Computed values

HISS predicts that Pt on Si's site in 3C-SiC [F-43m] (net spin 0 μB at charge +2 and 1 μB at charge +1) (remark: the same atoms are lower as another defect; such values missed their lab check) has an emission bandwidth at 0 K for hole capture by a center of charge +1 of 0.34 eV.
HSE06-D3(BJ)//r2SCAN+rVV10 gives the reaction AlBr* + F* + SiBr4(g) → AlBr2* + SiFBr3(g) at a top Al atom (originally bonded to 3 F and 3 O) on surface-fluorinated α-Al2O3(0001), 10.2 F nm⁻² (in a rebuilt form of the surface, 1.37 nm² cell) (remark: not checked against measurements; the surface has many rebuilt forms, and lower ones may exist) a reaction energy of the ligand uptake step of -0.15 eV.